Computed values

| Compound | Case | Method | Remark | Result |
|---|---|---|---|---|
| OH-terminated α-cristobalite SiO$_{2}$(101) bearing 4.9 single Si–OH groups per square nanometer | surface O atom (bonded to H and Si, and to W of the adsorbate; donating an H bond to O; 0.1 Å below the adsorbate-free surface's top heavy atom) beside the adsorbed product of the step O-WCl3(OH)* + H2O → O-WCl2(OH)2* + HCl (earlier: WCl5 binds at O-H and loses Cl as HCl, then H2O replaces the grafted group's Cl with OH, releasing HCl), adsorbed at an areal density of 0.61/nm² | r²SCAN on r²SCAN+rVV10 geometries | the product may have lower forms | atoms-in-molecules (AIM) charge on O in the ground state -1.46 e; atoms-in-molecules (AIM) charge on O with the core vacancy present and its charge counted -0.90 e |
| hydroxyl-covered monoclinic HfO$_{2}$(001) with a bridging OH density of 7.6 × 10¹⁴ cm⁻² | surface O atom (bonded to O and 3 Hf; 3.4 Å below the adsorbate-free surface's top heavy atom) beside reacted F2 (split into 2 × F (on Hf)), adsorbed at an areal density of 0.95/nm² | r²SCAN on r²SCAN+rVV10 geometries | other products may be lower | atoms-in-molecules (AIM) charge on O in the ground state -0.76 e |